## AlBNP (P3m1), (11-20) surface, 11.1 Å film
DFT (PBE) results
surface energy: 1.2 J/m²